compound, case, theory, remark, log10 of the forward rate constant from the adsorbed state (s⁻¹) at 250 °C
amorphous HfO2 with 6.7 OH per nm², "reaction [C4H9S]* + GaMe3 → Me* + [C4H9S]GaMe2 (GaMe3 = trimethylgallium) at a full inhibitor layer of butanethiol (bound by BuSH + OH* → C4H9S* + H2O; 3.3 per nm²), 1.19 nm² cell, gas at 10 Pa", transition-state theory on ωB97M-V//r2SCAN+rVV10, "not checked against measurements; from a constrained structure, not a true saddle; one patch of a glass that a learned potential made; the products lie above the transition state; with estimated vibrations", 2.1